DFT results

Calculations on F bound to the Nb vacancy in trigonal diniobium nitride (Nb2N) (P-31m, no. 162) (F adjacent to 3 Nb and 3 N) with r2SCAN+rVV10 on rescaled r2SCAN geometries (remark: not checked against measurements) yield a binding energy of interstitial F to the vacancy (positive if they attract, without zero-point energy) of 2.40 eV and a binding energy of interstitial F to the vacancy (positive if they attract, with zero-point energy from r2SCAN) of 2.42 eV.